First-principles data

At the r²SCAN-D4//ωB97X-D3(BJ) level, the gas-phase dissociative electron attachment e⁻ + CrO2 → CrO + O⁻ (remark: not checked against measurements; the double hybrid and the other functionals disagree) shows a thermochemical threshold energy at 0 K of 3.95 eV.
At the PBE0-D3(BJ)//ωB97X-D3(BJ) level, the gas-phase dissociative ionization e⁻ + VCl3(SMe) → VCl2(SMe)⁺ (rearranged) + Cl + 2 e⁻ (remark: not checked against measurements) shows a thermochemical threshold energy at 0 K of 11.82 eV.
At the ωB97M-V//ωB97X-D3(BJ) level, the gas-phase dissociative electron attachment e⁻ + CFClBr → CFBr⁻ + Cl (remark: not checked against measurements) shows a thermochemical threshold energy at 0 K of 1.29 eV.
At the PBE0-D3(BJ)//ωB97X-D3(BJ) level, the loss of Br⁻ from YOBr on gas-phase electron attachment to leave neutral YO (remark: not checked against measurements) shows a thermochemical threshold energy at 0 K of 0.81 eV.
At the ωB97M-V//ωB97X-D3(BJ) level, the gas-phase dissociative electron attachment e⁻ + SiF(NH2)3 → Si(NH2)3⁻ + F (remark: not checked against measurements) shows a thermochemical threshold energy at 0 K of 6.28 eV.
According to PBE0-D3(BJ)//ωB97X-D3(BJ), the reaction RuOI2(g) + e⁻ → RuOI⁺(g) + I⁻(g) + e⁻ (remark: not checked against measurements; a ground state's spin is unsure) has a thermochemical threshold energy at 0 K of 8.41 eV.
At the PBE0-D3(BJ)//ωB97X-D3(BJ) level, the gas-phase dissociative electron attachment e⁻ + SnMe3(OMe) → SnMe2(OMe)⁻ + CH3 (remark: not checked against measurements) shows a thermochemical threshold energy at 0 K of 0.99 eV.
According to B2GP-PLYP-D3(BJ)//ωB97X-D3(BJ), the reaction ZnCl(O2CH)(g) + e⁻ → ZnCl⁺(g) + O2CH(g) + 2e⁻ (remark: not checked against measurements) has a thermochemical threshold energy at 0 K of 13.45 eV.